An O atom (bonded to 2 In and 2 Zn; 3.53 Å from the defect) at an O vacancy holding one H (charge +1; as H on metal; the missing O was bonded to 3 In; nearest metals In at 2.0 Å, In at 2.3 Å, In at 2.5 Å, Zn at 3.6 Å and In at 3.7 Å) in amorphous phase of In-Ga-Zn-O with 3:1:2 cation stoichiometry was studied in r2SCAN meta-GGA (remark: such values missed their lab check; a learned potential made the glass), where its C_Q(¹⁷O) equals 0.56 MHz and its ηQ equals 0.77.